DFT results

crystal & case & functional & remark & result \\
\hline
single I-for-Mo substitution 4.1 Å under the terminating Si plane of Mo₃Si(110) & - & r2SCAN+rVV10 on rescaled rev-vdW-DF2 geometries & the same calculation in rev-vdW-DF2 missed its lab check on pure metals & E_sub (I from HI(g) − ½H₂(g), Mo to Mo(s)) 5.61 eV \\
W-site Rh in amorphous W₅₀Si₂₀N₃₀ & mean over sites & RPBE on r2SCAN geometries & not checked against measurements; a learned potential made the glass & E_sub with μ_Rh and μ_W set to the bulk elements 0.13 eV \\
single C-for-Ta substitution 1.2 Å under the terminating Si plane of TaSi₂(101̄2) & C relaxes off the site & RPBE on rescaled rev-vdW-DF2 geometries & the same calculation in rev-vdW-DF2 missed its lab check on pure metals; metastable, as the impurity lies lower away from the site & ΔE for host + CH₄(g) → host with C in place of one Ta + 2 H₂(g) + Ta(s) 4.92 eV \\
Ni/Si-terminated NiSi(111) with one Si atom 0.3 Å below the surface replaced by H & axes b < a < c, H sits at the side of the vacancy, whose formation is included & RPBE on rescaled rev-vdW-DF2 geometries & the same calculation in rev-vdW-DF2 missed its lab check on pure metals & substitution energy (H taken from gaseous ½ H2, Si returned to solid Si) 0.93 eV; segregation energy relative to the equivalent site 4.9 Å below the surface (negative if this site is favored) -0.69 eV \\
Sn in place of one Ir atom 0.8 Å below the Si-terminated IrSi(011) surface & axes b < a < c, Sn relaxes off the site & BEEF-vdW on rescaled rev-vdW-DF2 geometries & the same calculation in rev-vdW-DF2 missed its lab check on pure metals & impurity formation energy E_form for Sn in place of Ir, relative to the elemental solids α-Sn and Ir 0.50 eV \\
Sb_Ti defect 1.0 Å beneath the Si-terminated (111) surface of C54-TiSi₂ & axes a < b < c, Sb relaxes off the site & rev-vdW-DF2 & this method missed its lab check on pure metals; the clean surface is partly reconstructed & substitutional impurity formation energy (μ_Sb set by gaseous SbH₃ minus 3/2 H₂, μ_Ti by bulk solid Ti) 0.58 eV; segregation energy relative to the equivalent site 4.7 Å below the surface (negative if this site is favored) -2.94 eV \\
substitutional Sn impurity at a lattice site 0.7 Å beneath the (101̄0) surface of Ru & Sn relaxes off the site & r2SCAN+rVV10 on rescaled rev-vdW-DF2 geometries & the same calculation in rev-vdW-DF2 missed its lab check on pure metals & impurity formation energy E_form for Sn in place of Ru, relative to the elemental solids α-Sn and Ru -1.45 eV; segregation energy relative to the equivalent site 4.6 Å below the surface (negative if this site is favored) -2.20 eV \\
Mo in place of one Si atom 1.9 Å below the Si-terminated NbSi2(10-12) surface & - & BEEF-vdW on rescaled rev-vdW-DF2 geometries & the same calculation in rev-vdW-DF2 missed its lab check on pure metals & substitution energy of Mo for Si relative to bulk Mo and bulk Si 1.72 eV; segregation energy relative to the equivalent site 4.1 Å below the surface (negative if this site is favored) -0.47 eV \\